{"compound": "BaSrPt", "space_group": "P3m1", "system": "(11-20) surface, 11.0 Å film", "method": "r²SCAN", "WF [eV]": 2.42}
{"compound": "WMo (111)", "space_group": "Fd-3m", "system": "3.6 Å slab", "method": "HSE06", "WF [eV]": 4.17}
{"compound": "In3Se (10-10)", "space_group": "R-3m", "system": "6.8 Å slab", "method": "EV93", "WF [eV]": 3.41}
{"compound": "Mg2Zr2Zn", "system": "(001) surface slab, about 10 Å thick, orientation given in the ordered crystal's axes, with mercury in place of the outermost magnesium", "method": "r²SCAN", "WF [eV]": 3.91}
{"compound": "V4MnAl (110)", "space_group": "P4/mmm", "system": "6.3 Å slab", "method": "PBEsol", "remark": "doubtful", "WF [eV]": 4.70}
{"compound": "CaZnPb", "system": "(10-10) film, about 12 Å thick, with Ga for the outermost Zn", "method": "PBEsol", "WF [eV]": 4.46}
{"compound": "CrZrTaC3 (010)", "space_group": "Imm2", "system": "4.5 Å slab", "method": "r2SCAN+rVV10", "WF [eV]": 3.52}
{"compound": "Pd8CuIn2", "space_group": "C2/m", "system": "(100) surface, 13.3 Å film", "method": "PBEsol", "WF [eV]": 4.46}
{"compound": "Y2PtGa2", "system": "(010) surface slab, about 8 Å thick, orientation given in the ordered crystal's axes, with germanium in place of the outermost gallium", "method": "HISS", "WF [eV]": 3.78}
{"compound": "Mg4Y3Cu2 (100)", "space_group": "C2/m", "system": "7.7 Å slab", "method": "r²SCAN", "WF [eV]": 3.53}
{"compound": "Ba2Rh2Zn (11-20)", "space_group": "R-3m", "system": "4.4 Å slab", "method": "LDA", "remark": "doubtful", "WF [eV]": 1.87}
{"compound": "Y2CoZn", "space_group": "Fm-3m", "system": "(110) surface, 4.8 Å film", "method": "r2SCAN+rVV10", "WF [eV]": 3.02}
{"compound": "AlB2P2As", "system": "(100) surface slab, about 9 Å thick, orientation given in the ordered crystal's axes, with nitrogen in place of the outermost arsenic", "method": "LDA", "WF [eV]": 5.01}
{"compound": "CaPtAuAl2", "space_group": "P4/nmm", "system": "(100) surface, 6.4 Å film", "method": "r2SCAN+SOC", "WF [eV]": 3.97}
{"compound": "HfVSe3Te", "space_group": "Cm", "system": "nanosheet, 1 ML", "method": "HISS", "remark": "doubtful: this k-mesh is coarse for a metal", "WF [eV]": 6.16}
{"compound": "Pt4PdZn5 (110)", "space_group": "P4/mmm", "system": "8.0 Å slab", "method": "PBEsol", "WF [eV]": 4.73}
{"compound": "ZrPtGe", "space_group": "Pnma", "system": "(001) surface, 3.8 Å film", "method": "PBEsol", "WF [eV]": 3.78}
{"compound": "RhCoZnSn (110)", "space_group": "F-43m", "system": "8.6 Å slab", "method": "HSE06", "remark": "doubtful", "WF [eV]": 4.66}
{"compound": "YTaGe (100)", "space_group": "P4/nmm", "system": "4.0 Å slab", "method": "r2SCAN+SOC", "WF [eV]": 3.31}
{"compound": "Ca3Co4Ga2 (001)", "space_group": "C2/m", "system": "7.7 Å slab", "method": "HSE06", "WF [eV]": 2.93}
{"compound": "Sr4Ca3", "system": "(110) surface slab, roughly 10 Å in thickness, a {110} face of the cubic parent, outermost calcium substituted with barium", "method": "BEEF-vdW", "WF [eV]": 2.76}
{"compound": "CrCoP (010)", "space_group": "Pnma", "system": "5.2 Å slab", "method": "LDA", "remark": "doubtful: the run may have ended in a false, metastable or unconverged electronic or spin state", "WF [eV]": 4.67}
{"compound": "Ca2MgRh2 (100)", "space_group": "P4/mbm", "system": "13.9 Å slab", "method": "LDA", "WF [eV]": 3.22}
{"compound": "Sc5AuAl4 (110)", "space_group": "P4/mmm", "system": "7.1 Å slab", "method": "HSE06", "WF [eV]": 4.00}
{"compound": "La2Sb", "space_group": "P4/nmm", "system": "(101) surface, 8.2 Å film", "method": "HSE06", "WF [eV]": 2.28}
{"compound": "Ba4PtP", "system": "(001) surface slab, about 10 Å thick, orientation given in the ordered crystal's axes, with rhodium in place of the outermost platinum", "method": "HSEsol", "WF [eV]": 2.31}
{"compound": "Y3Ag3Si2Ge", "space_group": "P-62m", "system": "(10-10) surface, 12.1 Å film", "method": "vdW-DF", "WF [eV]": 2.50}
{"compound": "PdAg2", "space_group": "I4/mmm", "system": "(001) surface, 11.8 Å film", "method": "LDA", "WF [eV]": 4.87}
{"compound": "CoTeI", "space_group": "Pmmn", "system": "nanosheet, 3 layers thick", "method": "rVV10", "WF [eV]": 5.27}
{"compound": "BaCo2Ga5 (100)", "space_group": "Immm", "system": "10.1 Å slab", "method": "r2SCAN+rVV10", "WF [eV]": 4.01}
{"compound": "Ta2NbAsP2", "system": "(010) surface slab, ~15 Å slab cut parallel to {10-10} of the hexagonal parent structure, with W occupying the outermost Ta sites", "method": "r²SCAN", "WF [eV]": 4.56}
{"compound": "AgCuAl (010)", "space_group": "P21/m", "system": "11.0 Å slab", "method": "optPBE-vdW", "remark": "doubtful", "WF [eV]": 4.79}